First-principles data

Formula; System; Method; Remark; Thermochemical threshold energy at 0 K [eV]
gas-phase ion-pair formation e⁻ + AlMe2(SMe) → AlMe(SMe)⁺ + CH3⁻ + e⁻; -; PBE0-D3(BJ)//ωB97X-D3(BJ); not checked against measurements; 9.97
the gas-phase dissociative ionization e⁻ + C5F10O → (CF3)2CFCO⁺ + CF3 + 2 e⁻; parent molecule: perfluoro(3-methyl-2-butanone); PBE0-D3(BJ)//ωB97X-D3(BJ); -; 11.81